Calculations on Li$_{2}$VO$_{2}$N (Cmc2$_{1}$) with r²SCAN+rVV10 yield an energy relative to competing phases of 18 meV atom⁻¹ and a crystal binding energy relative to isolated atoms of 5.16 eV atom⁻¹.
Calculations on 1T-Sc$_{2}$CCl$_{2}$ with r²SCAN+rVV10 yield an energy relative to competing phases of -59 meV atom⁻¹.